Calculations on platinum incorporated on the cobalt sublattice in cubic Laves phase HfCo2 (1 out of 16) with MACE-MPA-0 (machine-learned potential) yield a substitutional energy of -0.93 eV. With r2SCAN, we obtain for the (110) surface plane of Heusler TiNi2Ga (slab thickness = 6.2 Å) a surface energy per unit area of 1.86 J m-2. Calculations on neutral magnesium on the tin site in Mg2Au4CuSn (#166) (32-atom supercell, referenced to the pure elements) with r²SCAN+SOC yield a defect formation enthalpy ΔHf of -1.22 eV. With PBEsol, we obtain for antimony incorporated on the germanium sublattice (site 4 of 4) in Si5CGe4 (#1) (1 out of 12) a near-Fermi-level density of states (DOS, window half-width ≈ 0.4 eV) of 0.111 states/eV per atom. With r2SCAN, we obtain for cobalt incorporated on the zirconium sublattice in cubic BZO (#221) (1 out of 8) (remark: doubtful) a substitutional energy of 9.49 eV. Calculations on Sb substituting for Ge (9-fold site) in FeCo2Ge2 (Pmma) (25% Sb) with r2SCAN yield a lattice parameter a of 5.061 Å, a unit cell dimension b of 3.784 Å, a c lattice constant of 6.942 Å, an average distance from the impurity site to the 9 nearest atoms of 2.613 Å and a volume change per atom of 5.020 %. With r2SCAN, we obtain for a neutral Ga vacancy in FeCoGaSi (F-43m) (32-atom cell) an average displacement of first-nearest-neighbor atoms away from the defect site of -0.006 Å and a displacement d_max of the most displaced host atom of 0.072 Å. With PBEsol, we obtain for the (010) surface plane of KCNSe (#14) (slab thickness = 3.7 Å) a surface energy per unit area of 0.12 J m-2. Calculations on the (100) surface plane of Ga5NAs4 (#44) (slab thickness = 5.8 Å) with LDA (remark: doubtful: it includes the strain energy of another functional's geometry) yield a surface energy per unit area of 0.87 J m-2. With r2SCAN, we obtain for GaAl6PAs6 (#160) a lattice parameter a of 3.994 Å and a c lattice constant of 68.51 Å. With HSE06, we obtain for TiNb3S6 (P6322) a highest spin magnetic moment among all atomic sites of 0.874 μ_B. Calculations on Ti9Sc2Al25 (#8) (pair in the close arrangement) with r2SCAN yield a shortest Sc–Sc distance of 2.995 Å. With r²SCAN+rVV10, we obtain for Co substituting for Cu in Cu3N (Pm-3m) (1 in 24) a net spin magnetic moment per cell of 2.001 μ_B and a highest spin magnetic moment among all atomic sites of 1.717 μ_B. With BEEF-vdW, we obtain for hafnium incorporated on the niobium sublattice (next to 1 C and 5 N) in ZrNbCN (#99) (12.5% Hf doping) a near-Fermi-level density of states (DOS, window half-width ≈ 0.4 eV) of 0.356 states/eV per atom. Calculations on ordered Hg0.125Zn0.875S0.875Te0.125 (#6) with MACE-MPA-0 (machine-learned potential) yield a VRH shear modulus G of 25.77 GPa, a polycrystalline Young's modulus (Hill) of 67.81 GPa and a Poisson's ratio (Voigt–Reuss–Hill average) of 0.316. Calculations on zirconium incorporated on the tantalum sublattice (site 1 of 2) in LaYTa2O8 (#5) (1 out of 4) with SCAN yield a net spin magnetic moment per cell of 1 μ_B and a highest spin magnetic moment among all atomic sites of 0.201 μ_B. With HSE06+D3(BJ), we obtain for ZrSn4S2Se8 (#156) a computed widest gap in the density of states around EF of 1.242 eV and a computed highest occupied to lowest unoccupied eigenvalue gap of 1.242 eV. Calculations on copper incorporated on the rhodium sublattice (site 2 of 2) in La8Rh5Ag (#82) (1 out of 10) with rev-vdW-DF2 yield a near-Fermi-level density of states (DOS, window half-width ≈ 0.4 eV) of 0.721 states/eV per atom. With r2SCAN, we obtain for a (010)-oriented film of CaPtGa2 (slab thickness of about 10 Å) a computed VBM–CBM gap of 0.00 eV. With r2SCAN, we obtain for IrCuAl (#107) a lattice parameter a of 2.995 Å, a c lattice constant of 8.719 Å, a crystal density of 12.01 g cm⁻³, an average nearest-neighbor distance of 2.533 Å and an Ir–neighbour distance averaged over the 8 closest atoms of 2.586 Å. Calculations on the (110) surface plane of ordered Zr0.8Ti0.2C (#139) (slab thickness = 6.9 Å) with PBEsol yield a near-Fermi-level density of states (DOS, window half-width ≈ 0.2 eV) of 0.206 states/eV per atom. Calculations on Ba2ZnCdO2S2 (Cm) with BLYP (remark: doubtful: it includes the strain energy of another functional's geometry) yield an enthalpy of mixing ΔH_mix from the P63mc end members BaCdOS and BaZnOS of 0.616 meV atom⁻¹. With rSCAN, we obtain for CsRbNbVN4 (F-43m) (remark: doubtful: it includes the strain energy of another functional's geometry) an enthalpy of mixing ΔH_mix from the F-43m end members CsRbV2N4 and CsRbNb2N4 of 5.081 meV atom⁻¹. With BEEF-vdW, we obtain for Ba2SrLu4O9 (#155) (remark: doubtful: it includes the strain energy of another functional's geometry) a ΔEf of -3.27 eV/atom. With mBEEF, we obtain for Ba2HgO2Br2 (#12) an effective mass of electrons of 0.65 m0. With PET-OMAD-S (machine-learned potential), we obtain for arsenic incorporated on the sulfur sublattice (next to 3 Mo) in TiMo3S2Se6 (#8) (1 out of 4) (remark: doubtful: it includes the strain energy of another functional's geometry) a substitutional energy of 1.59 eV. With PBEsol, we obtain for ZnSnSbBi (R3m) a lowest optical-branch frequency at the BZ center (negative for an imaginary mode) of 27.19 cm^-1. Calculations on palladium incorporated on the copper sublattice (6-fold site) in ScCu5 (#191) (6.67% Pd doping) with HSE06 yield a near-Fermi-level density of states (DOS, window half-width ≈ 0.4 eV) of 0.399 states/eV per atom. Calculations on a (111)-oriented film of tantalum dihydride (TaH2) (roughly 10 Å in thickness, outermost H sites occupied by N) with vdW-DF3-opt2 yield an E_vac − EF of 5.33 eV. With PET-OMat-S (machine-learned potential), we obtain for the (100) surface plane of SnGe4Si (#119) (6.1 Å film with H-terminated surfaces) a surface energy referenced to the bulk and molecular H2 of 0.222 J m-2. With r2SCAN, we obtain for neutral antimony on the indium site (site 1 of 3) in ordered InAs0.4Sb0.6 (#12) (30 atoms per supercell) a near-Fermi-level density of states (DOS, window half-width ≈ 0.4 eV) of 0.478 states/eV per atom. Calculations on the (010) surface plane of HfNbTi2C4 (#8) (slab thickness = 4.7 Å) with PBEsol yield a surface energy per unit area of 3.86 J m-2.